Crystal & Space group & System & Functional & Remark & Result \\
\hline
Ta$_2$N & No. 162 & In hopping between interstitial positions & RPBE on r2SCAN geometries & not checked against measurements & in-plane migration barrier, (001) plane 1.44 eV; upper bound on the migration barrier for three-dimensional diffusion 2.95 eV; formation energy of the highest transition state for In migration, referenced to bulk In 10.53 eV \\
B interstitial transport along the (101) twin in C54-structured TiSi$_2$ & - & a shortest, c longest & DFT-r2SCAN & not checked against measurements & diffusion barrier along [010] 1.97 eV; diffusion barrier along [$\bar{1}$01] 1.83 eV; migration barrier along the easiest direction, referenced to bulk 0.12 eV; migration barrier in the easiest direction minus the bulk's, plus the segregation energy 0.34 eV \\
cubic BAs & No. 216 & Br hopping between interstitial positions, path: the lowest for long-range travel, charge -1 & DFT-PBEsol & not checked against measurements & migration energy 0.94 eV \\
diffusion of the interstitial H along the (101)[010] symmetric tilt grain boundary in θ-CuAl2 & - & - & RPBE & not checked against measurements; a lower structure of the clean boundary exists & diffusion barrier along [010] 0.60 eV; diffusion barrier along [$\bar{1}$01] 0.60 eV; migration barrier along the easiest direction, referenced to bulk 0.48 eV; migration barrier in the easiest direction minus the bulk's, plus the segregation energy 0.42 eV \\
PtAl$_2$ & No. 225 & vacancy-mediated Mo diffusion, on the Al sublattice, in a pair with one Al vacancy & RPBE on r2SCAN geometries & not checked against measurements; activation energies built on it missed their lab check & barrier to long-range 3D migration 1.51 eV; E$_{saddle}$,max (solute hops) − E$_{min}$ (solute–vacancy pair) 1.51 eV \\
NiSi$_2$ & No. 225 & W hopping between interstitial positions & RPBE on r2SCAN geometries & not checked against measurements & barrier to long-range 3D migration 4.96 eV; formation energy of the highest transition state for W migration, referenced to bulk W 5.75 eV \\
HfC & No. 225 & Mn hopping between interstitial positions & PBEsol on r2SCAN geometries & not checked against measurements & barrier to long-range 3D migration 1.03 eV; formation energy of the highest transition state for Mn migration, referenced to bulk Mn 7.61 eV \\
ScAl & No. 221 & vacancy-mediated Be diffusion, on the Sc sublattice, in a pair with one Sc vacancy & PBEsol on r2SCAN geometries & not checked against measurements; the whole cell distorts, so it may depend on the cell's size; an upper bound; activation energies built on it missed their lab check & barrier to long-range 3D migration 1.62 eV; E$_{saddle}$,max (solute hops) − E$_{min}$ (solute–vacancy pair) 1.29 eV \\